Calculated properties

With DFT-r2SCAN, we obtain for rhombohedral magnesium carbodiimide (MgCN2) [R-3m] ([11-20] axis strained uniaxially by -3%) a lowest ω_opt(Γ) (< 0 if imaginary) of 259.5 cm-1, a Tr(κL)/3 at 300 K of 30.09 W/(m·K), a κL (⊥ c, 300 K) of 28.82 W/(m·K) and an average κL at 300 K (isotopically pure) of 31.25 W/(m·K).

With HSE03, we obtain for WMo3 [Immm] a lowest ω_opt(Γ) (< 0 if imaginary) of 136.8 cm-1.

Calculations on BaRh [P63/mmc] with MACE-MPA-0 (machine-learned potential) yield a lowest ω_opt(Γ) (< 0 if imaginary) of -40.65 cm-1.

Calculations on cubic ScZrGe4 (scandium zirconium germanide) [F-43m] with DFT (LDA) yield a lowest ω_opt(Γ) (< 0 if imaginary) of -72.09 cm-1.

With r²SCAN+D3(BJ)-ATM, we obtain for trigonal CaV2PdO8 (calcium vanadium palladium oxide) [P-3] a lowest ω_opt(Γ) (< 0 if imaginary) of -58.52 cm-1, a direction-averaged optical dielectric constant of 5.567, a long-wavelength refractive index n∞ averaged over polarisation directions of 2.360 and a signed birefringence (nε − nω) of -0.208.

With DFT-r2SCAN, we obtain for merenskyite (palladium ditelluride) (under uniaxial strain of -2.25% in the [0001] direction, other dimensions fixed) a lowest ω_opt(Γ) (< 0 if imaginary) of 74.73 cm-1.

With DFT (LDA), we obtain for rhombohedral NaGeP [R3m] a lowest ω_opt(Γ) (< 0 if imaginary) of 109.9 cm-1.

Calculations on trigonal ordered AlP0.25As0.25Sb0.5 [P3m1] with DFT-r2SCAN yield a lowest ω_opt(Γ) (< 0 if imaginary) of 45.81 cm-1, a Tr(κL)/3 at 300 K of 28.94 W/(m·K), a κL (⊥ c, 300 K) of 33.99 W/(m·K), a κL along the c axis at 300 K of 18.85 W/(m·K) and an average κL at 300 K (isotopically pure) of 29.34 W/(m·K).